DFT results

1. Mg4Zn3 (I4/mmm): r2SCAN interband contribution to ε_2 at 3 eV 4.2, interband contribution to ε_2 at 5 eV 0.85
2. TaCoGa (P-62m): r2SCAN slope of ln(magnetic moment) vs. ln(volume) 1.06, modulus of hydrostatic compression 206 GPa
3. La5Y3O12 (I212121): r²SCAN shifted to the HSE06 gap n(0) 1.93, high-frequency dielectric constant ε_∞ 3.72, index of refraction n for 589 nm light 1.96, long-wavelength birefringence 0.004, birefringence at a wavelength of 589 nm 0.004, Abbe number 38
4. C15H14BrMnN2O3S (P-1): r²SCAN+rVV10 theoretical electronic band gap 2.81 eV
5. Ir4Ga8B (I41/acd): r2SCAN ⟨V_Bader⟩(Ir) 20.3 Å^3, ⟨V_Bader⟩(Ga) 12.9 Å^3, ⟨V_Bader⟩(B) 7.3 Å^3
6. Cu2RhIn (P4/mmm): r2SCAN V/N 14.2 Å^3/atom
7. 12R-PbI2: r²SCAN+rVV10 energy offset between the first and second valence bands 0.26 eV
8. Cu2Si2As3P (C2): r2SCAN centroid of the occupied As 4p PDOS (E_F = 0) -3.31 eV, P 3p orbital occupancy per atom 3.8, centroid of the occupied P 3p PDOS (E_F = 0) -3.65 eV
9. C21H14N4 (P-1): r²SCAN+SOC E_g (r2SCAN+SOC) 3.46 eV
10. ScGaAl (P63/mmc): r2SCAN average QTAIM charge of Sc 1.36 e, average QTAIM charge of Ga -2.03 e, average QTAIM charge of Al 0.67 e
11. Mg3Pd5 (Pbam): r2SCAN real part of the dielectric function at 633 nm -8.0, imaginary part of the dielectric constant at a wavelength of 633 nm 16
12. HfTiMnRh (F-43m): r2SCAN real part of the dielectric function at 633 nm 9.6, imaginary part of the dielectric constant at a wavelength of 633 nm 31